First-principles data

| compound | case | method | remark | result |
|---|---|---|---|---|
| a-Ga2O3 | Ga atom (with a share of the trapped electrons; neighbours O at 1.87, 1.90 and 1.97 Å; nearest metal Ga at 2.49 Å; 1.63 Å from the defect) at an O vacancy (charge 0; the missing O was bonded to 2 Ga; nearest metals Ga at 1.4 Å, Ga at 1.6 Å, Ga at 2.7 Å, Ga at 3.6 Å and Ga at 3.6 Å) | LAK on r²SCAN geometries | such values missed their lab check; a learned potential made the glass; the sign means little, as η is near 1 | ⁷¹Ga quadrupolar coupling constant C_Q 27.7 MHz; η (EFG) 0.99 |
| Ga-Zn-O in the amorphous phase (Ga:Zn at. ratio 2:1) | Ga atom (bonded to 4 O; to 5 O without the defect; 2.16 Å from the defect) at an O vacancy (charge 0; the missing O was bonded to 3 Ga; nearest metals Ga at 1.4 Å, Ga at 2.2 Å, Ga at 2.8 Å, Zn at 3.3 Å and Ga at 3.3 Å) | HSE06 on r²SCAN geometries | such values missed their lab check; a learned potential made the glass | ⁷¹Ga quadrupolar coupling constant C_Q 9.6 MHz |
| In-Ga-O in the amorphous phase (In:Ga at. ratio 2:1) | Ga atom (bonded to 4 O at 1.81 to 1.83 Å), undefected host, quenched structure no. 3 | HSE06 on r²SCAN geometries | such values missed their lab check; a learned potential made the glass | ⁷¹Ga quadrupolar coupling constant C_Q 18.5 MHz |
| amorphous In-Ga oxide (In:Ga = 1:5) | Ga atom (bonded to 4 O; 3.67 Å from the defect) at an O vacancy holding two H (charge 0; as two H on metals; the missing O was bonded to 3 Ga; nearest metals Ga at 1.9 Å, Ga at 1.9 Å, Ga at 2.1 Å, Ga at 3.1 Å and Ga at 3.6 Å) | LAK on r²SCAN geometries | such values missed their lab check; a learned potential made the glass | ⁷¹Ga quadrupolar coupling constant C_Q 11.4 MHz |
| amorphous oxide with a metal composition of In:Ga:Zn = 2:3:1 | Ga atom (bonded to 4 O; 3.43 Å from the defect) at an O vacancy holding one H (charge +1; as H on metal; the missing O was bonded to 2 Ga and 1 Zn; nearest metals Ga at 1.7 Å, Ga at 1.7 Å, Zn at 2.6 Å, Ga at 3.5 Å and Zn at 3.5 Å) | r²SCAN | such values missed their lab check; a learned potential made the glass; includes a lasting rearrangement of the glass | ⁷¹Ga quadrupolar coupling constant C_Q 13.0 MHz; η (EFG) 0.81 |
| In-Ga-O in the amorphous phase (In:Ga at. ratio 1:2) | Ga atom (bonded to 4 O; 3.97 Å from the defect) at an O vacancy (charge 0; the missing O was bonded to 2 In and 1 Ga; nearest metals Ga at 1.6 Å, In at 1.7 Å, In at 2.7 Å, In at 2.9 Å and Ga at 3.4 Å) | LAK on r²SCAN geometries | such values missed their lab check; a learned potential made the glass | ⁷¹Ga quadrupolar coupling constant C_Q 13.4 MHz |
| amorphous In-Ga-Zn oxide (In:Ga:Zn = 3:2:1) | Ga atom (bonded to 4 O at 1.87 to 1.93 Å), defect-free, quenched sample 4 | HSE06 on r²SCAN geometries | such values missed their lab check; a learned potential made the glass | ⁷¹Ga quadrupolar coupling constant C_Q 12.5 MHz |
| amorphous oxide with a metal composition of In:Ga:Zn = 1:4:1 | Ga atom (bonded to 5 O; 3.28 Å from the defect) at an O vacancy holding one H (charge -1; as H on metal; the missing O was bonded to 1 In and 3 Ga; nearest metals Ga at 1.8 Å, Ga at 2.0 Å, In at 2.5 Å, Ga at 2.5 Å and Ga at 3.1 Å) | HSE06 on r²SCAN geometries | such values missed their lab check; a learned potential made the glass; metals trap two of the electrons, and in HSE06 such forms are almost never as stable as charge +1 | ⁷¹Ga quadrupolar coupling constant C_Q 12.9 MHz |
| Ga-Zn-O in the amorphous phase (Ga:Zn at. ratio 5:1) | Ga atom (bonded to 4 O at 1.77 to 1.88 Å), undefected host, quenched structure no. 3 | r²SCAN | such values missed their lab check; a learned potential made the glass | ⁷¹Ga quadrupolar coupling constant C_Q -25.0 MHz; η (EFG) 0.30 |
| amorphous In-Ga-Zn oxide (In:Ga:Zn = 3:1:2) | Ga atom (bonded to 5 O; 3.68 Å from the defect) at an O vacancy (charge +2; the missing O was bonded to 1 In, 2 Ga and 1 Zn; nearest metals Zn at 2.2 Å, Ga at 2.3 Å, Ga at 2.4 Å, In at 2.5 Å and Zn at 3.4 Å) | LAK on r²SCAN geometries | such values missed their lab check; a learned potential made the glass | ⁷¹Ga quadrupolar coupling constant C_Q 14.7 MHz |
| amorphous Ga-Zn oxide (Ga:Zn = 1:2) | Ga atom (bonded to 4 O; 3.94 Å from the defect) at interstitial H (charge +1; as a hydroxyl; nearest metals Zn at 2.3 Å, Zn at 2.4 Å, Ga at 2.5 Å, Zn at 2.5 Å and Zn at 2.5 Å) | HSE06 on r²SCAN geometries | such values missed their lab check; a learned potential made the glass; the sign means little, as η is near 1 | ⁷¹Ga quadrupolar coupling constant C_Q -7.8 MHz |
| a-InGaZnO4 | Ga atom (with a share of the trapped electrons; neighbours O at 1.85, 1.85 and 2.03 Å; nearest metal Ga at 2.49 Å; 1.55 Å from the defect) at an O vacancy holding one H (charge -1; as H on metal; the missing O was bonded to 2 Ga and 1 Zn; nearest metals Ga at 1.5 Å, Ga at 1.5 Å, Zn at 2.0 Å, Zn at 3.8 Å and In at 3.8 Å) | r²SCAN | such values missed their lab check; a learned potential made the glass; metals trap two of the electrons, and in HSE06 such forms are almost never as stable as charge +1; the sign means little, as η is near 1 | ⁷¹Ga quadrupolar coupling constant C_Q 31.6 MHz; η (EFG) 0.94 |
| amorphous oxide with a metal composition of In:Ga:Zn = 1:3:6 | Ga atom (bonded to 5 O; 3.70 Å from the defect) at an O vacancy (charge 0; the missing O was bonded to 3 In and 1 Zn; nearest metals In at 2.0 Å, Zn at 2.4 Å, In at 2.5 Å, In at 2.5 Å and In at 3.0 Å) | r²SCAN | such values missed their lab check; a learned potential made the glass; it may ionize in a larger cell | ⁷¹Ga quadrupolar coupling constant C_Q -25.4 MHz; η (EFG) 0.03 |
| Ga-Zn-O in the amorphous phase (Ga:Zn at. ratio 1:5) | Ga atom (bonded to 4 O at 1.80 to 1.92 Å), undefected host, quenched structure no. 3 | r²SCAN | such values missed their lab check; a learned potential made the glass | ⁷¹Ga quadrupolar coupling constant C_Q 12.5 MHz; η (EFG) 0.89 |
| amorphous oxide with a metal composition of In:Ga:Zn = 2:1:2 | Ga atom (bonded to 5 O; 3.89 Å from the defect) at interstitial H (charge +1; as a hydroxyl; nearest metals Ga at 2.4 Å, Zn at 2.4 Å, Ga at 2.9 Å, Zn at 3.0 Å and In at 3.3 Å) | r²SCAN | such values missed their lab check; a learned potential made the glass | ⁷¹Ga quadrupolar coupling constant C_Q -17.9 MHz; η (EFG) 0.27 |
| Ga-Zn-O in the amorphous phase (Ga:Zn at. ratio 1:1) | Ga atom (bonded to 4 O; 3.48 Å from the defect) at an O vacancy (charge 0; the missing O was bonded to 2 Ga and 1 Zn; nearest metals Ga at 1.2 Å, Ga at 1.7 Å, Zn at 2.7 Å, Ga at 3.1 Å and Zn at 3.3 Å) | r²SCAN | such values missed their lab check; a learned potential made the glass | ⁷¹Ga quadrupolar coupling constant C_Q 14.4 MHz; η (EFG) 0.43 |